Calculated properties

compound & symmetry & system & functional & remark & ΔE$_{sub}$ [eV] \\
\hline
ordered Ga$_{0.25}$Al$_{0.75}$N & #156 & iron dopant on a gallium site, 1 out of 4 & PET-OMat-S (machine-learned potential) & - & 2.26 \\
ZrTiGe2Si2 & C2 & Cu substituting for Si (14-fold site), 1 in 12 & DFT (r2SCAN) & - & 1.17 \\
6R-CaSi2 & R-3m & As substituting for Si (site 1 of 2), 1 in 16 & PET-OMAD-S (machine-learned potential) & - & 0.30 \\
ordered In$_{0.6}$Al$_{0.4}$As & #160 & mercury dopant on an indium site (site 2 of 3), 1 out of 12 & DFT-PBEsol & - & 0.99 \\
W$_{3}$Ge$_{2}$Si$_{4}$ & #12 & antimony dopant on a silicon site (next to 2 Ge, 3 Si and 5 W), 1 out of 12 & DFT-PBEsol & doubtful: it includes the strain energy of another functional's geometry & 2.73 \\
Sn2CGe & Cm & Ga substituting for Sn (next to 1 C), 1 in 18 & SevenNet-l3i5 (machine-learned potential) & - & -0.48 \\
pyrite-type AuSb$_{2}$ & - & arsenic dopant on an antimony site, 1 out of 16 & PET-OMat-S (machine-learned potential) & - & 0.24 \\
GeSi$_{2}$N$_{4}$ & #160 & sulfur dopant on a nitrogen site (site 4 of 4), 1 out of 16 & PBE+D3 & doubtful: it includes the strain energy of another functional's geometry & 3.78 \\
CaPd2Ge2 & I4/mmm & Sr substituting for Ca, 1 in 5 & PET-OMAD-S (machine-learned potential) & - & 0.08 \\
Hf$_{3}$Si$_{3}$N$_{8}$ & #146 & germanium dopant on a nitrogen site (next to 2 Si), 1 out of 16 & DFT (LDA) & doubtful: it includes the strain energy of another functional's geometry & 4.97 \\
In$_{3}$Al$_{2}$GaN$_{6}$ & #8 & arsenic dopant on a nitrogen site (site 4 of 4), 1 out of 24 & DFT-PBEsol & - & 3.28 \\
Ta2O5 & Cmmm & Zr substituting for Ta, 1 in 8 & DFT-PBEsol & - & 0.82 \\
SiGe7 & Cmm2 & Mn substituting for Ge (site 4 of 4), under -1% of biaxial strain in the (110) plane, 1 in 28 & DFT-PBEsol & - & 2.07 \\
Hf$_{2}$Ta$_{3}$NbN$_{6}$ & #187 & antimony dopant on a niobium site, 1 out of 4 & DFT (r2SCAN) & doubtful: it includes the strain energy of another functional's geometry & 7.14 \\
wurtzite AlN & #186 & sulfur dopant on a nitrogen site, 1 out of 18 & rSCAN & doubtful: it includes the strain energy of another functional's geometry & 5.16 \\
B1 ZrN & - & fluorine dopant on a nitrogen site, 1 out of 16 & DFT-PBE & - & 0.15 \\
CdZn$_{3}$SO$_{3}$ & #6 & antimony dopant on a cadmium site, ε$_{biaxial}$ = +1.5%, strain plane (001) in the ordered-cell basis, doping level 1/4 & DFT-PBEsol & - & 1.05 \\
HfZrS3Se & Pm & Cl substituting for S (site 3 of 3), 1 in 12 & DFT-PBE & doubtful: it includes the strain energy of another functional's geometry & -0.23 \\
YGa$_{2}$N$_{3}$ & #156 & manganese dopant on a gallium site (site 2 of 2), 1 out of 8 & WC & doubtful: it includes the strain energy of another functional's geometry & 1.16 \\
bütschliite K$_{2}$CaC$_{2}$O$_{6}$ & - & strontium dopant on a potassium site, 1 out of 8 & DFT (LDA) & - & 0.54 \\
ordered In$_{0.5}$Ga$_{0.5}$N & #8 & phosphorus dopant on a nitrogen site (site 6 of 6), 1 out of 18 & r²SCAN+D3(BJ) & - & 1.56 \\
Mo$_{6}$PtAl & #200 & gold dopant on a platinum site, 1 out of 4 & DFT-PBEsol & - & 1.13 \\
Ga$_{3}$Al$_{3}$AsSb$_{5}$ & #1 & tellurium dopant on an antimony site (site 3 of 5), 1 out of 10 & DFT-PBE & doubtful: it includes the strain energy of another functional's geometry & -0.22 \\
W3Mo4 & R3m & Ta substituting for W (next to 4 Mo and 4 W), 1 in 12 & DFT-PBE & doubtful: it includes the strain energy of another functional's geometry & -0.48 \\